Relaxed structures from a DFT study of the step Ti(NMe2)4 → Ti(NMe2)3* + NMe2* on bare Ru(0001)

They can include metastable forms, forms that only their symmetry keeps from distorting, and reference structures, such as a clean host or a free molecule. Many lattices were held, and may come from another functional. Learned potentials proposed many of the starting structures, and made any amorphous part.

A slab (8 C, 24 H, 4 N, 64 Ru and 1 Ti atoms), relaxed in r2SCAN+rVV10 with the first 32 atoms held:
101
Lattice="10.788 0 0 -5.394 9.3427 0 0 0 22" pbc="T T F"
Ru 0 1.557 4.75
Ru 2.697 1.557 4.75
Ru 5.394 1.557 4.75
Ru 8.091 1.557 4.75
Ru -1.348 3.893 4.75
Ru 1.348 3.893 4.75
Ru 4.045 3.893 4.75
Ru 6.743 3.893 4.75
Ru -2.697 6.228 4.75
Ru 0 6.228 4.75
Ru 2.697 6.228 4.75
Ru 5.394 6.228 4.75
Ru -4.045 8.564 4.75
Ru -1.348 8.564 4.75
Ru 1.348 8.564 4.75
Ru 4.045 8.564 4.75
Ru 1.348 0.779 6.876
Ru 4.045 0.779 6.876
Ru 6.743 0.779 6.876
Ru 9.44 0.779 6.876
Ru 0 3.114 6.876
Ru 2.697 3.114 6.876
Ru 5.394 3.114 6.876
Ru 8.091 3.114 6.876
Ru -1.348 5.45 6.876
Ru 1.348 5.45 6.876
Ru 4.045 5.45 6.876
Ru 6.743 5.45 6.876
Ru -2.697 7.786 6.876
Ru 0 7.786 6.876
Ru 2.697 7.786 6.876
Ru 5.394 7.786 6.876
Ru 5.407 1.542 9.004
Ru 8.096 1.549 8.995
Ru 0.018 1.55 8.993
Ru 2.717 1.55 8.994
Ru -1.347 3.9 9.006
Ru 1.363 3.887 8.98
Ru 4.056 3.88 8.996
Ru 6.748 3.888 8.992
Ru -2.687 6.224 8.995
Ru 0.029 6.235 9.02
Ru 2.685 6.233 8.984
Ru 5.408 6.234 8.996
Ru -4.042 8.563 8.999
Ru -1.332 8.559 9
Ru 1.357 8.56 9.018
Ru 4.04 8.563 8.979
Ru 1.356 0.749 11.028
Ru 4.03 0.794 11.037
Ru 9.46 0.753 11.031
Ru -0.027 3.088 11.017
Ru 5.398 3.131 11.029
Ru 8.089 3.156 11.027
Ru -1.369 5.441 11.036
Ru 4.087 5.488 11.024
Ru 6.754 5.452 11.047
Ru -2.732 7.782 11.03
Ru 5.385 7.8 11.047
Ru 2.693 3.137 11.088
Ru 1.394 5.367 11.123
Ru 2.725 7.775 11.098
Ru 6.773 0.877 11.189
Ru -0.076 7.757 11.163
N 2.051 4.135 12.844
H 0.145 3.155 13.106
H 3.868 5.198 13.229
Ti 1.625 8.44 13.235
H 3.847 0.066 13.449
N 6.981 1.128 13.357
N -0.275 7.71 13.353
H 9.111 1.063 13.455
H 8.404 2.7 13.53
H -1.108 5.766 13.581
H 4.943 1.612 13.679
C 1.087 3.386 13.651
H 0.66 5.862 13.698
H -2.358 7.86 13.68
C 8.263 1.646 13.844
H 6.059 2.976 13.786
C 3.083 4.627 13.755
H 4.657 7.555 13.899
C -1.429 8.419 13.897
C 5.934 1.905 14.022
H 1.509 2.43 13.988
C -0.263 6.378 13.957
H 3.579 3.791 14.27
H 0.773 3.964 14.535
H 2.65 5.308 14.503
N 2.765 7.935 14.699
H 8.297 1.607 14.945
C 4.172 7.68 14.873
H -1.348 8.526 14.993
H 5.996 1.788 15.117
H -0.359 6.445 15.053
H 4.67 8.512 15.401
H 4.351 6.768 15.468
H 1.019 8.358 15.809
C 2.071 8.073 15.963
H 2.067 7.131 16.539
H 2.528 8.848 16.601

A slab (8 C, 24 H, 4 N, 64 Ru and 1 Ti atoms), relaxed in rev-vdW-DF2 with the first 32 atoms held:
101
Lattice="10.788 0 0 -5.394 9.3427 0 0 0 22" pbc="T T F"
Ru 0 1.557 4.75
Ru 2.697 1.557 4.75
Ru 5.394 1.557 4.75
Ru 8.091 1.557 4.75
Ru -1.348 3.893 4.75
Ru 1.348 3.893 4.75
Ru 4.045 3.893 4.75
Ru 6.743 3.893 4.75
Ru -2.697 6.228 4.75
Ru 0 6.228 4.75
Ru 2.697 6.228 4.75
Ru 5.394 6.228 4.75
Ru -4.045 8.564 4.75
Ru -1.348 8.564 4.75
Ru 1.348 8.564 4.75
Ru 4.045 8.564 4.75
Ru 1.348 0.779 6.876
Ru 4.045 0.779 6.876
Ru 6.743 0.779 6.876
Ru 9.44 0.779 6.876
Ru 0 3.114 6.876
Ru 2.697 3.114 6.876
Ru 5.394 3.114 6.876
Ru 8.091 3.114 6.876
Ru -1.348 5.45 6.876
Ru 1.348 5.45 6.876
Ru 4.045 5.45 6.876
Ru 6.743 5.45 6.876
Ru -2.697 7.786 6.876
Ru 0 7.786 6.876
Ru 2.697 7.786 6.876
Ru 5.394 7.786 6.876
Ru 0.016 1.55 8.998
Ru 2.716 1.549 9
Ru 5.406 1.542 9.009
Ru 8.095 1.548 9.003
Ru -1.347 3.901 9.01
Ru 1.362 3.89 8.987
Ru 4.054 3.881 9
Ru 6.747 3.889 8.995
Ru -2.688 6.224 8.999
Ru 0.027 6.235 9.029
Ru 2.684 6.233 8.992
Ru 5.406 6.233 9.001
Ru -4.043 8.563 9.003
Ru -1.333 8.56 9.008
Ru 1.355 8.56 9.026
Ru 4.038 8.564 8.986
Ru 1.356 0.751 11.044
Ru 9.459 0.755 11.047
Ru -0.031 3.089 11.031
Ru 5.397 3.132 11.042
Ru 8.089 3.156 11.04
Ru 4.088 5.487 11.039
Ru -2.733 7.781 11.044
Ru 4.032 0.795 11.054
Ru 2.693 3.134 11.103
Ru -1.37 5.44 11.052
Ru 1.39 5.369 11.147
Ru 6.752 5.453 11.063
Ru 2.723 7.774 11.116
Ru 5.383 7.798 11.063
Ru 6.77 0.876 11.211
Ru -0.077 7.757 11.185
N 2.058 4.123 12.865
H 0.147 3.13 13.122
H 3.89 5.184 13.237
Ti 1.623 8.445 13.259
N 6.984 1.141 13.377
N -0.285 7.711 13.377
H 3.837 0.081 13.473
H 9.124 1.075 13.466
H 8.41 2.723 13.54
H -1.125 5.758 13.593
H 4.934 1.624 13.702
C 1.092 3.371 13.676
H 0.656 5.855 13.72
H -2.379 7.865 13.704
H 6.059 2.999 13.806
C 3.094 4.622 13.776
C 8.271 1.662 13.862
H 4.676 7.583 13.893
C -1.441 8.425 13.924
C 5.933 1.92 14.045
H 1.523 2.41 14.019
C -0.275 6.373 13.981
H 3.588 3.782 14.306
H 2.66 5.32 14.52
H 0.772 3.953 14.566
N 2.78 7.944 14.724
C 4.196 7.701 14.879
H 8.307 1.627 14.972
H -1.357 8.529 15.03
H 5.999 1.803 15.149
H -0.378 6.439 15.085
H 4.697 8.542 15.41
H 4.391 6.781 15.475
H 1.028 8.344 15.855
C 2.093 8.069 15.998
H 2.108 7.119 16.577
H 2.55 8.854 16.639

A slab (8 C, 24 H, 4 N, 64 Ru and 1 Ti atoms), relaxed in PBEsol with the first 32 atoms held:
101
Lattice="10.788 0 0 -5.394 9.3427 0 0 0 22" pbc="T T F"
Ru 0 1.557 4.75
Ru 2.697 1.557 4.75
Ru 5.394 1.557 4.75
Ru 8.091 1.557 4.75
Ru -1.348 3.893 4.75
Ru 1.348 3.893 4.75
Ru 4.045 3.893 4.75
Ru 6.743 3.893 4.75
Ru -2.697 6.228 4.75
Ru 0 6.228 4.75
Ru 2.697 6.228 4.75
Ru 5.394 6.228 4.75
Ru -4.045 8.564 4.75
Ru -1.348 8.564 4.75
Ru 1.348 8.564 4.75
Ru 4.045 8.564 4.75
Ru 1.348 0.779 6.876
Ru 4.045 0.779 6.876
Ru 6.743 0.779 6.876
Ru 9.44 0.779 6.876
Ru 0 3.114 6.876
Ru 2.697 3.114 6.876
Ru 5.394 3.114 6.876
Ru 8.091 3.114 6.876
Ru -1.348 5.45 6.876
Ru 1.348 5.45 6.876
Ru 4.045 5.45 6.876
Ru 6.743 5.45 6.876
Ru -2.697 7.786 6.876
Ru 0 7.786 6.876
Ru 2.697 7.786 6.876
Ru 5.394 7.786 6.876
Ru 2.716 1.549 8.975
Ru 5.404 1.543 8.985
Ru 8.096 1.549 8.978
Ru 0.017 1.55 8.976
Ru -1.347 3.9 8.987
Ru 1.361 3.888 8.959
Ru 4.056 3.88 8.975
Ru 6.749 3.889 8.974
Ru -2.687 6.224 8.977
Ru 0.026 6.234 8.999
Ru 2.685 6.235 8.967
Ru 5.408 6.234 8.979
Ru -4.042 8.563 8.978
Ru -1.333 8.56 8.981
Ru 1.356 8.56 8.997
Ru 4.038 8.564 8.964
Ru 1.356 0.752 10.992
Ru 4.031 0.794 11.005
Ru 9.462 0.752 11.002
Ru -0.022 3.089 10.987
Ru 2.692 3.142 11.042
Ru 5.402 3.13 10.996
Ru 8.087 3.156 10.996
Ru -1.372 5.443 11.006
Ru 4.086 5.487 10.994
Ru 6.753 5.454 11.011
Ru -2.732 7.781 10.998
Ru 5.385 7.799 11.012
Ru 6.766 0.875 11.141
Ru 1.397 5.368 11.081
Ru -0.077 7.756 11.117
Ru 2.727 7.775 11.066
N 2.059 4.156 12.769
H 0.14 3.172 13.019
H 3.898 5.219 13.113
Ti 1.613 8.442 13.184
N 6.98 1.132 13.27
H 9.117 1.057 13.316
H 8.405 2.716 13.339
N -0.289 7.706 13.269
H 3.85 0.083 13.365
H -1.124 5.75 13.419
H -2.392 7.865 13.49
H 6.024 2.986 13.604
C 1.093 3.42 13.575
H 0.654 5.857 13.62
H 4.939 1.573 13.664
C 8.264 1.662 13.706
C 3.087 4.672 13.663
C -1.454 8.405 13.783
C 5.947 1.919 13.932
H 1.515 2.462 13.935
C -0.292 6.372 13.853
H 4.638 7.629 13.891
H 3.58 3.848 14.218
H 2.659 5.406 14.38
H 0.758 4.017 14.451
N 2.725 7.963 14.682
H 8.328 1.671 14.817
C 4.129 7.72 14.87
H -1.431 8.462 14.896
H 6.076 1.89 15.037
H -0.445 6.421 14.953
H 4.312 6.785 15.447
H 4.614 8.546 15.438
H 0.938 8.314 15.764
C 2.007 8.064 15.931
H 2.028 7.111 16.507
H 2.429 8.855 16.591
